Calculated properties

formula	system	functional	remark	result
an isolated pair of neutral B and Kr atoms	lowest electronic state found, relative to the separate atoms	scalar-relativistic ωB97M-V	not checked against measurements	interaction energy (0.4 Å apart) 788.5 eV; interaction energy (0.45 Å apart) 572.7 eV; interaction energy (0.5 Å apart) 425.5 eV; interaction energy (0.6 Å apart) 251.2 eV; interaction energy (0.7 Å apart) 159.7 eV; interaction energy (0.8 Å apart) 104.7 eV
isolated Ca⁰–Cd⁰ atom pair	lowest state found, E(AB) − E(A) − E(B)	scalar-relativistic r2SCAN	not checked against measurements	interaction energy (1.2 Å apart) 63.42 eV; interaction energy (1.3 Å apart) 43.65 eV; interaction energy (1.4 Å apart) 30.36 eV; interaction energy (1.5 Å apart) 21.41 eV; interaction energy (1.6 Å apart) 15.34 eV; interaction energy (1.8 Å apart) 8.281 eV
isolated Ne⁰–Xe⁰ atom pair	lowest state found, E(AB) − E(A) − E(B)	scalar-relativistic ωB97M-V	the same calculation in r2SCAN missed its lab check on noble gases' repulsion below 80 eV	interaction energy (1.1 Å apart) 62.60 eV; interaction energy (1.2 Å apart) 42.33 eV; interaction energy (1.3 Å apart) 29.68 eV; interaction energy (1.4 Å apart) 21.44 eV; interaction energy (1.5 Å apart) 15.77 eV; interaction energy (1.6 Å apart) 11.67 eV
isolated Ag⁰–Ba⁰ atom pair	lowest state found, E(AB) − E(A) − E(B)	scalar-relativistic MP2	not checked against measurements	interaction energy (1 Å apart) 286.1 eV; interaction energy (1.1 Å apart) 180.3 eV; interaction energy (1.2 Å apart) 115.3 eV; interaction energy (1.3 Å apart) 74.85 eV; interaction energy (1.4 Å apart) 49.12 eV; interaction energy (1.5 Å apart) 32.42 eV
isolated Rb⁰–Os⁰ atom pair	lowest state found, E(AB) − E(A) − E(B)	scalar-relativistic ωB97M-V	not checked against measurements; lacks spin-orbit coupling, which matters here	interaction energy (1.8 Å apart) 6.021 eV; interaction energy (2 Å apart) 2.448 eV; interaction energy (2.2 Å apart) 0.608 eV; interaction energy (2.4 Å apart) -0.331 eV; interaction energy (2.6 Å apart) -0.856 eV
an isolated pair of neutral Co and Cs atoms	lowest electronic state found, relative to the separate atoms	scalar-relativistic LDA	not checked against measurements	interaction energy (0.7 Å apart) 679.8 eV; interaction energy (0.8 Å apart) 409.2 eV; interaction energy (0.9 Å apart) 244.6 eV; interaction energy (1 Å apart) 147.0 eV; interaction energy (1.1 Å apart) 89.56 eV; interaction energy (1.2 Å apart) 55.01 eV
an isolated pair of neutral Sc and Br atoms	lowest electronic state found, relative to the separate atoms	scalar-relativistic MP2	not checked against measurements	interaction energy (1.3 Å apart) 36.57 eV; interaction energy (1.4 Å apart) 23.34 eV; interaction energy (1.5 Å apart) 14.23 eV; interaction energy (1.6 Å apart) 7.917 eV; interaction energy (1.8 Å apart) 0.583 eV; interaction energy (2 Å apart) -2.681 eV
isolated H⁰–Cu⁰ atom pair	lowest state found, E(AB) − E(A) − E(B)	scalar-relativistic ωB97M-V	not checked against measurements	interaction energy (0.6 Å apart) 30.03 eV; interaction energy (0.7 Å apart) 16.05 eV; interaction energy (0.8 Å apart) 8.093 eV; interaction energy (0.9 Å apart) 3.354 eV; interaction energy (1 Å apart) 0.496 eV; interaction energy (1.1 Å apart) -1.205 eV
an isolated pair of neutral Ba and Tl atoms	lowest electronic state found, relative to the separate atoms	scalar-relativistic ωB97M-V	not checked against measurements; lacks spin-orbit coupling, which matters here	interaction energy (2 Å apart) 9.446 eV; interaction energy (2.2 Å apart) 4.733 eV; interaction energy (2.4 Å apart) 2.231 eV; interaction energy (2.6 Å apart) 0.830 eV; interaction energy (2.8 Å apart) 0.148 eV
isolated Br⁰–Cs⁰ atom pair	lowest state found, E(AB) − E(A) − E(B)	scalar-relativistic r2SCAN	not checked against measurements	interaction energy (0.7 Å apart) 953.3 eV; interaction energy (0.8 Å apart) 580.9 eV; interaction energy (0.9 Å apart) 368.8 eV; interaction energy (1 Å apart) 245.0 eV; interaction energy (1.1 Å apart) 168.0 eV; interaction energy (1.2 Å apart) 117.1 eV
isolated Cr⁰–Fe⁰ atom pair	lowest state found, E(AB) − E(A) − E(B)	scalar-relativistic Hartree-Fock	not checked against measurements	interaction energy (1.8 Å apart) 4.443 eV; interaction energy (2 Å apart) 2.562 eV
isolated C⁰–Rh⁰ atom pair	lowest state found, E(AB) − E(A) − E(B)	scalar-relativistic CCSD(T)	not checked against measurements	interaction energy (1 Å apart) 24.79 eV; interaction energy (1.1 Å apart) 10.59 eV; interaction energy (1.2 Å apart) 2.468 eV; interaction energy (1.3 Å apart) -2.129 eV; interaction energy (1.4 Å apart) -4.605 eV
an isolated pair of neutral Be and La atoms	lowest electronic state found, relative to the separate atoms	scalar-relativistic Hartree-Fock	not checked against measurements	interaction energy (0.4 Å apart) 912.3 eV; interaction energy (0.45 Å apart) 681.2 eV; interaction energy (0.5 Å apart) 516.1 eV; interaction energy (0.6 Å apart) 305.2 eV; interaction energy (0.7 Å apart) 189.2 eV; interaction energy (0.8 Å apart) 123.4 eV
an isolated pair of neutral Ar and Xe atoms	lowest electronic state found, relative to the separate atoms	scalar-relativistic MP2	the same calculation in r2SCAN missed its lab check on noble gases' repulsion below 80 eV	interaction energy (0.9 Å apart) 272.7 eV; interaction energy (1 Å apart) 190.9 eV; interaction energy (1.1 Å apart) 135.3 eV; interaction energy (1.2 Å apart) 95.93 eV; interaction energy (1.3 Å apart) 67.80 eV; interaction energy (1.4 Å apart) 48.82 eV
isolated W⁰–Os⁰ atom pair	lowest state found, E(AB) − E(A) − E(B)	scalar-relativistic PBE0	not checked against measurements	interaction energy (1 Å apart) 275.4 eV
an isolated pair of neutral S and Zn atoms	lowest electronic state found, relative to the separate atoms	scalar-relativistic PBE0	not checked against measurements	interaction energy (1.1 Å apart) 40.77 eV; interaction energy (1.2 Å apart) 25.89 eV; interaction energy (1.3 Å apart) 15.95 eV; interaction energy (1.4 Å apart) 9.288 eV; interaction energy (1.5 Å apart) 4.889 eV; interaction energy (1.6 Å apart) 2.056 eV
isolated Sc⁰–Ga⁰ atom pair	lowest state found, E(AB) − E(A) − E(B)	scalar-relativistic PBE0	not checked against measurements	interaction energy (0.2 Å apart) 11853.9 eV; interaction energy (0.25 Å apart) 7211.0 eV; interaction energy (0.3 Å apart) 4657.7 eV; interaction energy (0.35 Å apart) 3180.3 eV; interaction energy (0.4 Å apart) 2273.4 eV; interaction energy (0.45 Å apart) 1642.6 eV
isolated S⁰–La⁰ atom pair	lowest state found, E(AB) − E(A) − E(B)	scalar-relativistic MP2	not checked against measurements	interaction energy (0.4 Å apart) 2898.4 eV; interaction energy (0.45 Å apart) 2105.3 eV; interaction energy (0.5 Å apart) 1575.3 eV; interaction energy (0.6 Å apart) 912.3 eV; interaction energy (0.7 Å apart) 548.7 eV; interaction energy (0.8 Å apart) 354.0 eV
isolated N⁰–Ne⁰ atom pair	lowest state found, E(AB) − E(A) − E(B)	scalar-relativistic PBE0	not checked against measurements	interaction energy (0.3 Å apart) 767.3 eV; interaction energy (0.35 Å apart) 538.2 eV; interaction energy (0.4 Å apart) 381.5 eV; interaction energy (0.45 Å apart) 273.3 eV; interaction energy (0.5 Å apart) 197.9 eV; interaction energy (0.6 Å apart) 107.1 eV
an isolated pair of neutral Xe and Pt atoms	lowest electronic state found, relative to the separate atoms	scalar-relativistic MP2	not checked against measurements	interaction energy (1 Å apart) 347.6 eV; interaction energy (1.1 Å apart) 220.6 eV
isolated Li⁰–Zn⁰ atom pair	lowest state found, E(AB) − E(A) − E(B)	scalar-relativistic MP2	not checked against measurements	interaction energy (0.7 Å apart) 72.61 eV; interaction energy (0.8 Å apart) 44.78 eV; interaction energy (0.9 Å apart) 28.80 eV; interaction energy (1 Å apart) 19.41 eV; interaction energy (1.1 Å apart) 13.64 eV; interaction energy (1.2 Å apart) 9.877 eV
an isolated pair of neutral I and Re atoms	lowest electronic state found, relative to the separate atoms	scalar-relativistic MP2	not checked against measurements; lacks spin-orbit coupling, which matters here; less sure, as one determinant describes the pair poorly	interaction energy (2.4 Å apart) -1.774 eV
isolated Ca⁰–As⁰ atom pair	lowest state found, E(AB) − E(A) − E(B)	scalar-relativistic LDA	not checked against measurements	interaction energy (0.2 Å apart) 11982.2 eV; interaction energy (0.25 Å apart) 7299.0 eV; interaction energy (0.3 Å apart) 4731.8 eV; interaction energy (0.35 Å apart) 3245.9 eV; interaction energy (0.4 Å apart) 2329.9 eV; interaction energy (0.45 Å apart) 1682.3 eV
an isolated pair of neutral Cl and Pt atoms	lowest electronic state found, relative to the separate atoms	scalar-relativistic PBE0	not checked against measurements; lacks spin-orbit coupling, which matters here	interaction energy (1 Å apart) 132.9 eV; interaction energy (1.1 Å apart) 81.61 eV; interaction energy (1.2 Å apart) 50.09 eV; interaction energy (1.3 Å apart) 30.18 eV; interaction energy (1.4 Å apart) 17.37 eV; interaction energy (1.5 Å apart) 9.106 eV
isolated K⁰–Bi⁰ atom pair	lowest state found, E(AB) − E(A) − E(B)	scalar-relativistic MP2	not checked against measurements	interaction energy (0.9 Å apart) 301.1 eV; interaction energy (1 Å apart) 200.7 eV
isolated S⁰–Ta⁰ atom pair	lowest state found, E(AB) − E(A) − E(B)	scalar-relativistic MP2	not checked against measurements; lacks spin-orbit coupling, which matters here	interaction energy (1.6 Å apart) 2.142 eV; interaction energy (1.8 Å apart) -3.872 eV; interaction energy (2 Å apart) -5.663 eV
an isolated pair of neutral Rh and I atoms	lowest electronic state found, relative to the separate atoms	scalar-relativistic r2SCAN	not checked against measurements	interaction energy (0.8 Å apart) 660.3 eV; interaction energy (0.9 Å apart) 416.4 eV; interaction energy (1 Å apart) 268.5 eV; interaction energy (1.1 Å apart) 173.0 eV; interaction energy (1.2 Å apart) 111.0 eV; interaction energy (1.3 Å apart) 71.19 eV
isolated Sc⁰–Ru⁰ atom pair	lowest state found, E(AB) − E(A) − E(B)	scalar-relativistic Hartree-Fock	not checked against measurements	interaction energy (1.2 Å apart) 40.38 eV; interaction energy (1.3 Å apart) 24.51 eV; interaction energy (1.4 Å apart) 14.83 eV; interaction energy (1.5 Å apart) 9.097 eV; interaction energy (1.6 Å apart) 5.861 eV; interaction energy (1.8 Å apart) 2.805 eV
isolated Mg⁰–Se⁰ atom pair	lowest state found, E(AB) − E(A) − E(B)	scalar-relativistic LDA	not checked against measurements	interaction energy (0.2 Å apart) 7804.0 eV; interaction energy (0.25 Å apart) 4902.9 eV; interaction energy (0.3 Å apart) 3207.5 eV; interaction energy (0.35 Å apart) 2172.2 eV; interaction energy (0.4 Å apart) 1522.6 eV; interaction energy (0.45 Å apart) 1104.0 eV
isolated Cu⁰–Rb⁰ atom pair	lowest state found, E(AB) − E(A) − E(B)	scalar-relativistic CCSD(T)	not checked against measurements	interaction energy (2.4 Å apart) -0.997 eV
isolated Cl⁰–Ge⁰ atom pair	lowest state found, E(AB) − E(A) − E(B)	scalar-relativistic r2SCAN	not checked against measurements	interaction energy (1.1 Å apart) 56.78 eV; interaction energy (1.2 Å apart) 35.98 eV; interaction energy (1.3 Å apart) 21.77 eV; interaction energy (1.4 Å apart) 12.22 eV; interaction energy (1.5 Å apart) 5.900 eV; interaction energy (1.6 Å apart) 1.793 eV
isolated Cd⁰–Ba⁰ atom pair	lowest state found, E(AB) − E(A) − E(B)	scalar-relativistic PBE0	not checked against measurements	interaction energy (0.35 Å apart) 9642.7 eV; interaction energy (0.4 Å apart) 6737.7 eV; interaction energy (0.45 Å apart) 4858.1 eV; interaction energy (0.5 Å apart) 3582.7 eV; interaction energy (0.6 Å apart) 2003.5 eV; interaction energy (0.7 Å apart) 1176.2 eV